First-principles data

[HSE06] Hf3Ti2In (010) in Cmmm, orthorhombic, slab thickness = 13.2 Å: theoretical Eg = 0.00 eV
[r2SCAN+SOC] Ba6Sr2Pd in Fm-3m: theoretical Eg = 0.00 eV
[HISS] CaMg2Cu4 in I4/mcm: theoretical Eg = 0.00 eV
[HSE06] Co2Ni2InSb (11-20) in P-6m2, hexagonal, slab thickness = 4.2 Å (remark: not the ground state): theoretical Eg = 0.00 eV
[PBEsol] NiTeO4 in Imma, orthorhombic (remark: not the ground state): theoretical Eg = 0.15 eV
[HSEsol] InSbSeTe2 in R-3m, rhombohedral, two-dimensional crystal, 1 layer thick: theoretical Eg = 0.95 eV
[r2SCAN] Sr2Au3 in Cmcm, orthorhombic: theoretical Eg = 0.00 eV
[HISS+SOC] TlCuZrSe3 in Cmcm, orthorhombic: theoretical Eg = 1.31 eV
[OFR2] Ti3SnC in P4/mbm, (100) surface, 11.8 Å film: theoretical Eg = 0.00 eV
[HSE06] MgBeC2N4 in C222, orthorhombic: theoretical Eg = 5.01 eV
[SOGGA] Ba5ZnIn2 (010) in Pbam, orthorhombic, slab thickness = 21.2 Å: theoretical Eg = 0.00 eV
[optB88-vdW] SrMgCu2Ga2 (11-20) in P-3m1, trigonal, slab thickness = 4.3 Å: theoretical Eg = 0.00 eV